Calculations on the reaction [C2H5S]* + Hf(NMe2)4 → NMe2* + [C2H5S]Hf(NMe2)3 (Hf(NMe2)4 = tetrakis(dimethylamido)hafnium) at a full inhibitor layer of diethyl disulfide (bound by Et2S2 → 2 C2H5S*; 2.5 per nm²) on bare Ru(0001) surface (A = 1.57 nm², P = 10 Pa) with transition-state theory on rev-vdW-DF2//r²SCAN+rVV10 (remark: not checked against measurements; from a constrained structure, not a true saddle; the separated products may be too high; with estimated vibrations) yield a lg(r_net / s⁻¹) per site, competing pathways excluded, T = 150 °C of -23.0, a lg(r_net / s⁻¹) per site, competing pathways excluded, T = 250 °C of -19.9 and a lg(r_net / s⁻¹) per site, competing pathways excluded, T = 350 °C of -17.8.
Calculations on a full inhibitor layer of p-toluidine (bound by toluidine → C7H8N* + ½ H2) on pristine TiN(100) (in-plane cell area 1.78 nm², areal density of 5.6 molecules/nm²) with rev-vdW-DF2//r²SCAN+rVV10 (remark: r2SCAN+rVV10 missed its lab check on layers' densities and losses) yield a mean reaction energy, ΔE_rxn, per molecule of -0.90 eV.
Calculations on the reaction Ru(chd)(CO)3 → C9H7O3Ru* + H* (by C-H scission; Ru(chd)(CO)3 = tricarbonyl(1,3-cyclohexadiene)ruthenium) on bare Co(0001) surface (0.84 nm² supercell) with optB88-vdW//r²SCAN+rVV10 (remark: r2SCAN+rVV10 missed its lab check on barriers; a higher saddle may lie on the way; a lower path may exist) yield an Ea from the adsorbed state of 0.57 eV and an apparent activation energy relative to the separated reactants of -1.85 eV.
With transition-state theory on r²SCAN+rVV10, we obtain for MoO2Cl2 adsorbed on a full inhibitor layer of acetic acid (bound by AcOH → C2H3O2* + ½ H2; 6.7 per nm²), less one molecule per cell, on bare Cu(111) surface (1.48 nm² supercell) (remark: not checked against measurements; a small barrier may precede the bound state; the inhibitors move aside, over an unknown barrier; with estimated vibrations) an activation energy for molecular desorption from the Arrhenius equation at 400 °C of 1.72 eV, a log10(A_des / s⁻¹) for molecular desorption at 400 °C of 17.4, a lg(k_des/s⁻¹), molecular desorption, T = 250 °C of 0.9, a lg(k_des/s⁻¹), molecular desorption, T = 400 °C of 4.6 and a lg(k_des/s⁻¹), molecular desorption, T = 550 °C of 6.9.